Simulation summary

Within AM05, rhombohedral RbOsF₆ (space group R3̄, No. 148) is found to have a largest single-site spin moment (m_max) of 2.164 Bohr magnetons. tetragonal VTl₂F₄ (space group I4/mmm, No. 139) ((001)-plane biaxial strain: +2.4%) was studied in AM05+U, where its largest single-site spin moment (m_max) equals 2.710 Bohr magnetons. cubic AgCr₄NiS₈ (space group F4̄3m, No. 216) (lattice fixed to that of AgCr₄NiSe₈) was studied in r2SCAN meta-GGA, where its largest single-site spin moment (m_max) equals 3.026 Bohr magnetons. Within DFT-LDA, CsTbS2 (space group P63/mmc) is found to have a largest single-site spin moment (m_max) of 6.163 Bohr magnetons.